Calculated properties

We ran r²SCAN+rVV10 on C₁₄H₁₂Fe₂N₂O₆ (space group P2₁/c, #14) and found that its mean net atomic charge of N from Bader analysis is -0.88 e, its mean net atomic charge of H from Bader analysis is 0.05 e, its mean net atomic charge of Fe from Bader analysis is 0.92 e, its mean net atomic charge of C from Bader analysis is 0.47 e and its mean net atomic charge of O from Bader analysis is -1.21 e.
When the Mo-Fe-Pt compound MoFePt₆ (space group P4/mmm, #123) is calculated with r²SCAN, the mean net atomic charge of Mo from Bader analysis is 1.27 e, the mean net atomic charge of Fe from Bader analysis is 0.99 e and the mean net atomic charge of Pt from Bader analysis is -0.38 e.
When barium calcium iridium oxide (Ba₂CaIr₃O₁₂) (space group C2/m, #12) is calculated with r²SCAN, the mean net atomic charge of Ba from Bader analysis is 1.69 e, the mean net atomic charge of Ca from Bader analysis is 1.64 e, the mean net atomic charge of Ir from Bader analysis is 2.26 e and the mean net atomic charge of O from Bader analysis is -0.98 e.
We ran r²SCAN on the Y-Sc-In-Ga compound YScInGa (space group P4mm, #99) and found that its mean net atomic charge of Y from Bader analysis is 1.38 e, its mean net atomic charge of Sc from Bader analysis is 1.37 e, its mean net atomic charge of In from Bader analysis is -1.27 e and its mean net atomic charge of Ga from Bader analysis is -1.47 e.
When rhodium sulfide (Rh₃S₈) (space group P2₁/c, #14) is calculated with r²SCAN, the mean net atomic charge of Rh from Bader analysis is 0.54 e and the mean net atomic charge of S from Bader analysis is -0.20 e.
We ran r²SCAN on zirconium cobalt silicide (Zr₃Co₃Si) (space group C2/m, #12) and found that its mean net atomic charge of Zr from Bader analysis is 1.41 e, its mean net atomic charge of Co from Bader analysis is -1.14 e and its mean net atomic charge of Si from Bader analysis is -0.83 e.
We ran r²SCAN on Na₂PO₂N (space group Cmc2₁, #36) and found that its mean net atomic charge of Na from Bader analysis is 0.87 e, its mean net atomic charge of P from Bader analysis is 3.76 e, its mean net atomic charge of O from Bader analysis is -1.62 e and its mean net atomic charge of N from Bader analysis is -2.26 e.
We ran r²SCAN on yttrium indium gallium oxide (Y₄InGaO) (space group Cmcm, #63) and found that its mean net atomic charge of Y from Bader analysis is 1.56 e, its mean net atomic charge of In from Bader analysis is -2.34 e, its mean net atomic charge of Ga from Bader analysis is -2.34 e and its mean net atomic charge of O from Bader analysis is -1.55 e.
When paramontroseite VO2 (space group Pnma) is calculated with r²SCAN+U, the mean net atomic charge of V from Bader analysis is 2.20 e and the mean net atomic charge of O from Bader analysis is -1.10 e.
When Fe(IO₃)₃ (space group P6₃, #173) is calculated with r²SCAN, the mean net atomic charge of Fe from Bader analysis is 1.94 e, the mean net atomic charge of I from Bader analysis is 2.71 e and the mean net atomic charge of O from Bader analysis is -1.12 e.
We ran r²SCAN+rVV10 on U(HPO3)2 (space group P-3m1) and found that its mean net atomic charge of U from Bader analysis is 2.81 e, its mean net atomic charge of H from Bader analysis is -0.57 e, its mean net atomic charge of P from Bader analysis is 3.68 e and its mean net atomic charge of O from Bader analysis is -1.51 e.
We ran r²SCAN+rVV10 on Tl3CeSb2Te6 (space group C2/m) and found that its mean net atomic charge of Tl from Bader analysis is 0.45 e, its mean net atomic charge of Ce from Bader analysis is 1.67 e, its mean net atomic charge of Sb from Bader analysis is 0.68 e and its mean net atomic charge of Te from Bader analysis is -0.73 e.
When the Zr-Cu-Zn compound Zr₂CuZn (space group P4/mmm, #123) is calculated with r²SCAN, the mean net atomic charge of Zr from Bader analysis is 1.15 e, the mean net atomic charge of Cu from Bader analysis is -1.21 e and the mean net atomic charge of Zn from Bader analysis is -1.10 e.
We ran r²SCAN+rVV10 on sodium lithium bromide (Na₃LiBr₄) (space group Cmmm, #65) and found that its mean net atomic charge of Na from Bader analysis is 0.87 e, its mean net atomic charge of Li from Bader analysis is 0.92 e and its mean net atomic charge of Br from Bader analysis is -0.88 e.
We ran r²SCAN on the Y-Sc-Ir compound YScIr₂ (space group P4/mmm, #123) and found that its mean net atomic charge of Y from Bader analysis is 1.67 e, its mean net atomic charge of Sc from Bader analysis is 1.64 e and its mean net atomic charge of Ir from Bader analysis is -1.66 e.
When cobalt tantalum telluride (CoTaTe₃) (space group P2₁/m, #11) is calculated with r²SCAN+rVV10, the mean net atomic charge of Co from Bader analysis is 0.08 e, the mean net atomic charge of Ta from Bader analysis is 1.38 e and the mean net atomic charge of Te from Bader analysis is -0.49 e.
We ran r²SCAN on barium titanium nitride (Ba₅Ti₂N₆) (space group P-1, #2) and found that its mean net atomic charge of Ba from Bader analysis is 1.34 e, its mean net atomic charge of Ti from Bader analysis is 1.91 e and its mean net atomic charge of N from Bader analysis is -1.75 e.
When rubidium yttrium thorium sulfide (Rb₃Y₂ThS₆) (space group C2/m, #12) is calculated with r²SCAN+rVV10, the mean net atomic charge of Rb from Bader analysis is 0.78 e, the mean net atomic charge of Y from Bader analysis is 1.96 e, the mean net atomic charge of Th from Bader analysis is 2.27 e and the mean net atomic charge of S from Bader analysis is -1.42 e.
We ran r²SCAN on gallium tantalum fluoride (GaTa₂F₁₁) (space group Ibam, #72) and found that its mean net atomic charge of Ga from Bader analysis is 0.99 e, its mean net atomic charge of Ta from Bader analysis is 3.29 e and its mean net atomic charge of F from Bader analysis is -0.69 e.
We ran r²SCAN on TiP4 (space group C2/c) and found that its mean net atomic charge of Ti from Bader analysis is 1.46 e and its mean net atomic charge of P from Bader analysis is -0.36 e.
When the Sc-Pd-Al compound ScPdAl₄ (space group Cmcm, #63) is calculated with r²SCAN, the mean net atomic charge of Sc from Bader analysis is 1.48 e, the mean net atomic charge of Pd from Bader analysis is -3.72 e and the mean net atomic charge of Al from Bader analysis is 0.56 e.
We ran r²SCAN on the Sc-Cu-Au compound Sc₆Cu₅Au (space group Cmmm, #65) and found that its mean net atomic charge of Sc from Bader analysis is 1.52 e, its mean net atomic charge of Cu from Bader analysis is -1.42 e and its mean net atomic charge of Au from Bader analysis is -2.02 e.
When potassium palladium phosphide (KPd₂P₂) (space group C2/m, #12) is calculated with r²SCAN, the mean net atomic charge of K from Bader analysis is 0.82 e, the mean net atomic charge of Pd from Bader analysis is -0.12 e and the mean net atomic charge of P from Bader analysis is -0.29 e.
When cerium iridium silicide (CeIr₂Si₂) (space group P4/nmm, #129) is calculated with r²SCAN, the mean net atomic charge of Ce from Bader analysis is 1.63 e, the mean net atomic charge of Ir from Bader analysis is -1.78 e and the mean net atomic charge of Si from Bader analysis is 0.97 e.